Simulation summary

Within r2SCAN+rVV10, Ba2CdZnS4 (Cm) is found to have a formation enthalpy of -1.65 eV atom⁻¹.

Within vdW-DF3-opt2, AuPO4 (gold(III) phosphate) (Ibam) is found to have a formation enthalpy of -1.36 eV atom⁻¹.

Dy3Hg3Sn2 (Cmcm) was studied in r2SCAN, where its formation enthalpy equals -0.64 eV atom⁻¹.

Na3BaCaN (P3m1) was studied in r2SCAN, where its formation enthalpy equals -0.34 eV atom⁻¹.

MgAl2As2 (R-3m) was studied in r2SCAN+rVV10, where its formation enthalpy equals -0.47 eV atom⁻¹.

CaHgCl4 (P4/nbm) was studied in r2SCAN+rVV10, where its formation enthalpy equals -1.79 eV atom⁻¹.

Th(UO2)6(SO4)8 (Fm-3) was studied in r2SCAN, where its formation enthalpy equals -2.31 eV atom⁻¹.

Mg2RuH4 (Cmcm) was studied in r2SCAN+rVV10, where its formation enthalpy equals -0.39 eV atom⁻¹.

RbAuH2 (I4/mcm) was studied in r2SCAN+rVV10, where its formation enthalpy equals -0.30 eV atom⁻¹.

PbPtF8 (C2) was studied in r2SCAN, where its formation enthalpy equals -1.72 eV atom⁻¹.

Rb2SiP2 (Ibam) was studied in r2SCAN+rVV10, where its formation enthalpy equals -0.61 eV atom⁻¹.

Within r2SCAN, AuBiAs6P8 (Pnma) is found to have a formation enthalpy of -0.02 eV atom⁻¹.

YAu2Al2 (I4/mmm) was studied in r2SCAN, where its formation enthalpy equals -0.78 eV atom⁻¹.

δ-Pd2Al3 (P-3m1) was studied in optB86b-vdW, where its formation enthalpy equals -0.77 eV atom⁻¹.

ZnBr3Cl (P3112) was studied in r2SCAN+rVV10, where its formation enthalpy equals -0.69 eV atom⁻¹.

Within r2SCAN, LiAl7 (Fm-3m) is found to have a formation enthalpy of -0.03 eV atom⁻¹.